Simulation summary

SnPb₂SeTe₂ (P3̄m1) | PBEsol (remark: doubtful: it includes the strain energy of another functional's geometry) | formation energy per atom: -0.37 eV atom⁻¹
TaTlLiP₃ (Ama2) | PBE (remark: doubtful: it includes the strain energy of another functional's geometry) | formation energy per atom: -0.12 eV atom⁻¹
ReTaS₄ (P6̄m2) | rev-vdW-DF2 | formation energy per atom: -0.82 eV atom⁻¹
Ni₆PtFe (Pmm2) | MACE-MPA-0 (machine-learned potential) | formation energy per atom: -0.05 eV atom⁻¹
Al₂GaScO₆ (R32), R32 configuration, 25% heteroatomic pairs | SevenNet-l3i5 (machine-learned potential) | formation energy per atom: -2.79 eV atom⁻¹
zinc germanium arsenide (ZnGeAs₂) (P4̄m2) | rSCAN (remark: doubtful: it includes the strain energy of another functional's geometry) | formation energy per atom: -0.20 eV atom⁻¹; vs observed: ZnGeAs2 (I-42d): formation enthalpy -73.2 kJ/mol
ZrSiO4 (P4/mmm) | PBEsol | formation energy per atom: -2.41 eV atom⁻¹; vs observed: ZrSiO4 (phase not stated): formation enthalpy -3.5 eV/atom (298 K)
SbScSeTe2 (R3m) | PBE+D3(BJ) | formation energy per atom: -0.77 eV atom⁻¹
Ta₂LiNaO₆ (P4/mmm) | SevenNet-0 (machine-learned potential) | formation energy per atom: -2.64 eV atom⁻¹
Mo₅Ti₃N₈ (Pmm2) | r2SCAN+rVV10 (remark: doubtful: it includes the strain energy of another functional's geometry) | formation energy per atom: -1.12 eV atom⁻¹
tin nitride (Sn₃N₄) (P31c) | PBE (remark: doubtful: it includes the strain energy of another functional's geometry) | formation energy per atom: 0.34 eV atom⁻¹
ordered AlP₀.₆As₀.₄ (R3m) | r2SCAN+D4 | formation energy per atom: -0.68 eV atom⁻¹
CuGaCl4 (P2/m) | PBE+D3 | formation energy per atom: -0.89 eV atom⁻¹
Li4AgCuBi2 (R3m) | LDA (remark: doubtful: it includes the strain energy of another functional's geometry) | formation energy per atom: -0.32 eV atom⁻¹
B₆N₅P (R32) | PET-OMat-S (machine-learned potential) (remark: doubtful: it includes the strain energy of another functional's geometry) | formation energy per atom: -0.84 eV atom⁻¹
Na2NiAs2 (Cmcm) | LDA | formation energy per atom: -0.33 eV atom⁻¹